{"formula": "PdAu4Zn", "sg": "C2/m", "xc": "r²SCAN", "σ_abs/V for a small spherical nanoparticle in water at λ = 400–700 nm [μm²/μm³]": 24, "σ_abs/V for a small spherical nanoparticle in water at λ = 700–1350 nm [μm²/μm³]": 3.7}
{"formula": "C13H14N2O2", "sg": "P-1, triclinic", "xc": "r²SCAN + spin-orbit coupling", "spin-splitting energy ΔE (VB) [meV]": 0.00, "linear-in-k valence-band spin-splitting parameter [eV Å]": 0.00, "spin splitting of the conduction band [meV]": 0.00, "spin-splitting parameter α of the conduction band [eV Å]": 0.00}
{"formula": "AlZn2Au4Sc", "sg": "R-3m, rhombohedral", "xc": "r²SCAN", "bulk modulus [GPa]": 117}
{"formula": "Ag2Br2Cl", "sg": "C2/m, monoclinic", "xc": "r²SCAN+rVV10", "second-order elastic constant C11 [GPa]": 32.1, "second-order elastic constant C12 [GPa]": 24.5, "second-order elastic constant C13 [GPa]": 20.8, "second-order elastic constant C22 [GPa]": 81.4, "second-order elastic constant C23 [GPa]": 26.0, "second-order elastic constant C33 [GPa]": 55.0}
{"formula": "Rh5Zn4Ga", "sg": "P4/mmm", "xc": "r²SCAN", "nearest-neighbour bond length d(Rh–Ga) [Å]": 2.57, "nearest-neighbour bond length d(Rh–Zn) [Å]": 2.57}
{"formula": "IrAlCaO6", "sg": "P-31c, trigonal", "xc": "HSE06", "max. abs. magnetic moment per Ir atom (within atomic spheres) [μ_B]": 0.84, "max. abs. magnetic moment per O atom (within atomic spheres) [μ_B]": 0.23}
{"formula": "In2AgTe4", "sg": "I-4, tetragonal", "xc": "r²SCAN+rVV10", "DOS at the Fermi level (SOC included) [per eV per atom]": 0.57}
{"formula": "Al2AgTe3Br", "sg": "Cm, monoclinic", "xc": "r²SCAN+rVV10", "electron band mass [m_e]": 0.39}
{"formula": "NiSrBaO4", "sg": "I4mm, tetragonal", "xc": "r²SCAN+U", "real part of the relative permittivity at 633 nm": 2.5, "imaginary part of the dielectric function at 633 nm": 3.6}
{"formula": "LiHgPaCl6", "sg": "P-31c", "xc": "r²SCAN+rVV10", "second-order elastic constant C11 [GPa]": 20.0, "second-order elastic constant C12 [GPa]": 8.0, "second-order elastic constant C13 [GPa]": 3.6, "second-order elastic constant C33 [GPa]": 6.9, "second-order elastic constant C44 [GPa]": 2.2, "second-order elastic constant C15 [GPa]": 1.2}
{"formula": "Al2Pd2Mg", "sg": "P-3m1, trigonal", "xc": "r²SCAN", "EFG V_zz (Mg) [×10²¹ V/m²]": 2.51, "(V_xx − V_yy)/V_zz at the Mg site": 0.00, "Mg quadrupolar coupling magnitude [MHz]": 12.1, "maximum magnesium nuclear quadrupole resonance (NQR) frequency [MHz]": 3.62, "EFG V_zz (Pd) [×10²¹ V/m²]": -3.62, "(V_xx − V_yy)/V_zz at the Pd site": 0.00}
{"formula": "Ti4C3O", "sg": "Cmmm, orthorhombic", "xc": "r²SCAN", "second-order elastic constant C11 [GPa]": 500, "second-order elastic constant C12 [GPa]": 125, "second-order elastic constant C13 [GPa]": 137, "second-order elastic constant C22 [GPa]": 530, "second-order elastic constant C23 [GPa]": 125, "second-order elastic constant C33 [GPa]": 513}